DFT results

- C6H18Cl2N2O2 (P-1): HSE06 theoretical band gap 6.85 eV
- Sc2ZrGa (P4/mmm): r2SCAN magnetisation 0.30 T, spin polarisation at Fermi level 6 %
- NbVNi14 (P4/mmm): r2SCAN mean Bader basin volume (Nb) 11.8 Å³, mean Bader basin volume (V) 9.1 Å³, mean Bader basin volume (Ni) 11.1 Å³
- Pt2Cu5Al (Pbam): r2SCAN resistivity times mean free path along worst axis 15.0 ×10⁻¹⁶ Ω m²
- LaAlGe (P6_3/mmc): r2SCAN quadrupole coupling size (Ge) 13.0 MHz, highest NQR line (Ge) 2.17 MHz
- Hf4GaSnC2 (P-6m2): r2SCAN field gradient Vzz (Ga) -16.7 ×10²¹ V/m², field gradient's asymmetry (Ga) 0.00, quadrupole coupling size (Ga) 68.9 MHz, highest NQR line (Ga) 34.5 MHz, field gradient Vzz (Sn) -29.4 ×10²¹ V/m², field gradient's asymmetry (Sn) 0.00
- SrCa11 (P6/mmm): r2SCAN volume 44.6 Å³ per atom
- SrY2Si2S8 (Cc): r²SCAN shifted to the HSE06 gap onset of direct absorption at 1 per μm 3.87 eV, theoretical onset above band gap 0.03 eV, onset of direct absorption at 10 per μm 4.27 eV, direct absorption at 589 nm 0.00 per μm, efficiency of an ideal solar cell 0.5 μm thick by direct absorption 0.1 %
- Co3Ni12Rh (P4/mmm): r2SCAN mean Bader charge (Co) 0.23 e, mean Bader charge (Ni) -0.03 e, mean Bader charge (Rh) -0.33 e
- TiMo2AlC2 MAX phase: r2SCAN mean Bader charge (Ti) 1.75 e, mean Bader charge (Mo) 0.48 e, mean Bader charge (Al) 0.50 e, mean Bader charge (C) -1.60 e
- RbTmBr4 (C2/c): r²SCAN+rVV10 mean Bader charge (Rb) 0.87 e, mean Bader charge (Tm) 2.03 e, mean Bader charge (Br) -0.73 e
- MgTi4AlN2 (P-6m2): r2SCAN mean interband ε2 from 800 to 2500 nm 37